Simulation summary

| crystal | symmetry | theory | result |
|---|---|---|---|
| Mn₃Fe₂Ta₂O₁₂ | P1 | r2SCAN | density 6.50 g/cm^3; energy above the convex hull of competing phases 69 meV per atom; E_coh 5.92 eV atom⁻¹ |
| Tm₂OsIr₃B₄ | C2 | PBE | bulk elastic modulus 195 GPa |
| Ba₅Sc₄O₁₁ | I4/mmm | r2SCAN | calculated minimum direct band gap 2.15 eV |
| Hf₂Fe₃Zn | P6₃/mmc | r2SCAN | net spin moment 0.00 Bohr magnetons per atom |
| Rh₂InAl | P4/mmm | the RPA on formation and cohesion (on PBEsol's orbitals) | E_coh (RPA) 4.87 eV atom⁻¹ |
| TaNb₄Si₃ | I4/mcm | PBE | average volume per atom 16.2 Å³/atom |
| CsFe₂As₂ | I4/mmm | PBE | net spin moment 0.00 Bohr magnetons per atom |
| alpha-cadmium sulfate | Pmn2₁ | HSE06 | net spin moment 0.00 Bohr magnetons per atom |